DFT results

Compound; Case; Theory; Remark; Number of s electrons gained within the atom's sphere on introducing the defect
a-InGaZnO4 obtained at a quenching rate of 3 K ps⁻¹; "In atom (with a share of the trapped electrons; neighbours O at 2.14, 2.31 and 2.35 Å; nearest metal Zn at 2.77 Å; 2.56 Å from the defect) at interstitial H (charge -1; as a hydroxyl; nearest metals Ga at 2.4 Å, In at 2.6 Å, Ga at 2.7 Å, Ga at 2.9 Å and Zn at 3.1 Å)"; r²SCAN; "a learned potential made the glass; metals trap two of the electrons, and in HSE06 such forms are almost never as stable as charge +1"; 0.26